Simulation summary

r2SCAN gives Sn solute at the Σ5(310)[001] STGB in fcc Rh (replacing rhodium 0.6 Å from the grain-boundary plane, one solute atom for every 0.91 nm²) (remark: this method missed its lab check) a segregation energy from a substitutional site in bulk Rh (negative if bound) of -0.40 eV.